compound & space group & functional & result & experiment \\
\hline
PdK4Se4S & Pmm2 & HSE06 & theoretical lowest direct bandgap 1.86 eV & - \\
RbAs & P2_12_12_1 & HSEsol & theoretical lowest direct bandgap 1.25 eV; density 3.95 g/cc; formation energy with respect to competing phases -38 meV per atom & - \\
NaK2SbF6 & Fm-3m & HSE06 & theoretical lowest direct bandgap 5.35 eV & - \\
W2O5Cl2 & C2/c & r2SCAN+rVV10 & theoretical lowest direct bandgap 2.36 eV & - \\
V2BeO4 & I4_1/a & r2SCAN+U & theoretical lowest direct bandgap 1.23 eV & - \\
CuSi4P3 & Pmm2 & HSE06 & theoretical lowest direct bandgap 0.27 eV & - \\
Bi4Te3Se3 & P-3m1 & HSE06 & theoretical lowest direct bandgap 0.76 eV & - \\
AlGaCdS4 & I-4 & r2SCANh & theoretical lowest direct bandgap 3.79 eV; density 3.52 g/cc & - \\
MoSI & F-43m & HSE06 & theoretical lowest direct bandgap 1.95 eV & - \\
FeMnF6 & I4/mmm & r2SCAN+U & theoretical lowest direct bandgap 1.57 eV & - \\
BiAgFr2 & Cmcm & r2SCANh & theoretical lowest direct bandgap 1.07 eV; density 6.82 g/cc & - \\
AlCoNaH5 & P4/nmm & HSE06 & theoretical lowest direct bandgap 1.44 eV & - \\
PbCs3O3I & P6_3/m & HSE06 & theoretical lowest direct bandgap 3.26 eV & - \\
MgPbF6 & R-3 & HSE06 & theoretical lowest direct bandgap 5.49 eV & - \\
HTT lanthanum cuprate & - & HSE06 & theoretical lowest direct bandgap 3.16 eV; density 7.16 g/cc; formation energy with respect to competing phases 42 meV per atom & La2CuO4 (Cmce): density 7.03 g/cm³ (single crystal, annealed in N2) \\
molybdenum trichloride & Fddd & r2SCAN+U+rVV10 & theoretical lowest direct bandgap 3.74 eV & - \\
PdAg2Br6 & Fddd & r2SCAN & theoretical lowest direct bandgap 0.24 eV & - \\
Cu2ZnGeTe4 & I-42m & HSE06 & theoretical lowest direct bandgap 0.57 eV; density 5.85 g/cc; formation energy with respect to competing phases -6 meV per atom & density 6.067 g/cm³ (stannite, 300 K, X-ray) \\
cesium tetrafluoroaluminate & P4/mmm & r2SCAN & theoretical lowest direct bandgap 8.62 eV & - \\
VTlF3 & P6_3mc & r2SCAN+U & theoretical lowest direct bandgap 2.06 eV & - \\
LiSrF3 & Pm-3m & HSE06 & theoretical lowest direct bandgap 9.55 eV & - \\
B3AsO6 & C2 & HSE06 & theoretical lowest direct bandgap 6.47 eV & - \\
PtPdI4 & P2_1 & HSE06+D3 & theoretical lowest direct bandgap 1.64 eV; theoretical band gap including spin-orbit coupling 1.48 eV; density 7.35 g/cc; formation energy with respect to competing phases 1 meV per atom & - \\
Ag2LiSI & Fmm2 & HSE06 & theoretical lowest direct bandgap 2.34 eV & - \\